r2SCAN gives the AgAuIn(1 0 0) surface (P4/nmm) (8.9 Å film) a mean distance to the nearest neighbour of 2.849 Å, a distance between the film's outermost nuclei of 7.215 Å and a shortest distance between two atoms of 2.800 Å.
PBEsol predicts that the O3RhSm(1 0 0) surface (Pnma) (5.7 Å film) has a mean distance to the nearest neighbour of 2.029 Å, a distance between the film's outermost nuclei of 4.906 Å and a shortest distance between two atoms of 1.932 Å.
r2SCAN gives the Nb4Si3W(1 0 1) surface (I4/mcm) (11.2 Å film) a mean distance to the nearest neighbour of 2.588 Å, a distance between the film's outermost nuclei of 9.986 Å and a shortest distance between two atoms of 2.528 Å.
HSE06 predicts that the Lu2S2Te(0 1 0) surface (Immm) (13.1 Å film) has a mean distance to the nearest neighbour of 2.694 Å, a distance between the film's outermost nuclei of 11.60 Å and a shortest distance between two atoms of 2.556 Å.
r2SCAN predicts that the (10-10) surface of Cu5Si (P-62m) (11.4 Å film) has a mean distance to the nearest neighbour of 2.449 Å, a distance between the film's outermost nuclei of 9.987 Å and a shortest distance between two atoms of 2.383 Å.
r2SCAN predicts that the GeHf2Nb(1 1 0) surface (P4/mmm) (9.8 Å film) has a mean distance to the nearest neighbour of 2.857 Å, a distance between the film's outermost nuclei of 7.922 Å and a shortest distance between two atoms of 2.804 Å.
r2SCAN predicts that the Cu2Si2Y(1 0 0) surface (I4/mmm) (3.9 Å film) has a mean distance to the nearest neighbour of 2.451 Å, a distance between the film's outermost nuclei of 2.210 Å and a shortest distance between two atoms of 2.338 Å.
r2SCAN gives the (101) surface of Ti3FeRh2 (P4/mmm) (5.6 Å film) a mean distance to the nearest neighbour of 2.422 Å, a distance between the film's outermost nuclei of 4.716 Å and a shortest distance between two atoms of 2.258 Å.
r2SCAN gives the Ag2LaPd5(1 0 0) surface (I4/mmm) (4.2 Å film) a mean distance to the nearest neighbour of 2.746 Å, a distance between the film's outermost nuclei of 3.005 Å and a shortest distance between two atoms of 2.727 Å.
PBEsol gives the Al3Cr2(0 0 1) surface (P4_132) (11.3 Å film) (remark: doubtful) a mean distance to the nearest neighbour of 2.500 Å, a distance between the film's outermost nuclei of 10.70 Å and a shortest distance between two atoms of 2.237 Å.
r2SCAN gives the LaNiPdSb2(1 0 0) surface (P4/nmm) (4.6 Å film) a mean distance to the nearest neighbour of 2.651 Å, a distance between the film's outermost nuclei of 2.991 Å and a shortest distance between two atoms of 2.536 Å.
HSE06 gives the Ba2S6Th(1 0 0) surface (P4_2/nmc) (8.2 Å film) a mean distance to the nearest neighbour of 2.544 Å, a distance between the film's outermost nuclei of 7.421 Å and a shortest distance between two atoms of 2.072 Å.
r2SCAN gives the Ag7Pd5(1 0 0) surface (C2/m) (12.9 Å film) a mean distance to the nearest neighbour of 2.792 Å, a distance between the film's outermost nuclei of 11.35 Å and a shortest distance between two atoms of 2.744 Å.
PBEsol predicts that a thin (100)-oriented layer of AgRh2Sn2 (about 11 Å thick (on the ordered crystal's own axes), with Ir for the outermost Rh) has a mean distance to the nearest neighbour of 2.691 Å, a height between the outermost atoms of 9.932 Å and a distance from a replaced site to the nearest atom of the rest of the film of 2.633 Å.
r2SCAN predicts that the (10-10) surface of In2Se (P-3m1) (10.5 Å film) has a mean distance to the nearest neighbour of 2.878 Å, a distance between the film's outermost nuclei of 9.686 Å and a shortest distance between two atoms of 2.804 Å.
PBEsol predicts that a thin (001)-oriented layer of CdSe5Sn4 (about 15 Å thick ({100} on the underlying cubic axes), with S for the outermost Se) has a mean distance to the nearest neighbour of 2.784 Å, a height between the outermost atoms of 11.50 Å and a distance from a replaced site to the nearest atom of the rest of the film of 2.687 Å.